Calculated properties

When GeSi₅ [Pmma] (-1.6% strain applied along the [010] axis) is calculated with HSE06@PBE, the calculated lowest direct band-gap energy E_dir is 1.103 eV.
When Na₆CSe [R3̄m] is calculated with rSCAN (remark: doubtful: it includes the strain energy of another functional's geometry), the ΔEf is 0.08 eV/atom.